Calculated properties

DFT (r2SCAN) run on TaFeB (P-62m) finished: calculated band gap E_g = 0.00 eV
r2SCAN+U run on NaPt2CrO6 (P63/mcm) finished: density = 6.70 g cm⁻³, ΔE vs. competing phases = 44 meV/atom
r2SCANh run on Lu2CdO4 (Fd-3m) finished: formation energy = -3.08 eV atom⁻¹
DFT (r2SCAN) run on Sc3Zr2Pt3 (P63/mcm) (remark: the magnetic order is undecided) finished: total magnetic moment per atom = 0.00 μB per atom
DFT (r2SCAN) run on LaCoNi₄ (Cmmm) finished: density = 8.42 g cm⁻³, ΔE vs. competing phases = 34 meV/atom, cohesion energy = 4.72 eV atom⁻¹, total density of states (TDOS) at E_F = 0.75 per eV per atom
DFT (r2SCAN) run on AgMgF₃ (R3̄) finished: density = 4.71 g cm⁻³, cohesion energy = 4.17 eV atom⁻¹
PBEsol+DMFT at 600 K with a fixed double counting, paramagnetic run on CrFeNi2 (P42/mmc), double counting: fixed, kelvin: 600 finished: PM-state E_gap (DMFT) = 0.0 eV, mass renormalisation factor within DMFT = 2.8, DMFT Sommerfeld coefficient C_el/T per formula unit = 47.1 mJ/(mol K²), local magnetic moment at long times in dynamical mean-field theory = 1.7 Bohr magnetons, instantaneous local moment from dynamical mean-field theory = 2.51 Bohr magnetons
hybrid DFT (HSE06) run on Cs₂HgSnPo₄ (I4̄2m) finished: calculated band gap E_g = 0.90 eV
r2SCAN+rVV10 run on Cs₂NaYI₆ (Fm3̄m) finished: volume per atom = 44.4 Å3/atom
DFT (r2SCAN) run on ZrMoP (Pnma) finished: volume per atom = 16.1 Å3/atom
hybrid DFT (HSE06) run on PbLuAuSe₃ (Cmcm) finished: calculated smallest direct gap = 1.86 eV
hybrid DFT (HSE06) run on Y₂ZrO₅ (C2/c) finished: calculated band gap E_g = 4.87 eV